Calculated properties

HSE03 run on Sc3FeRh2 (P4/mmm) finished: average DOS within approximately ±0.2 eV of the Fermi level = 0.306 states/eV per atom, spin polarization ratio near the Fermi energy = 21.95 %, maximum spin magnetic moment on a single atom = 2.563 Bohr magnetons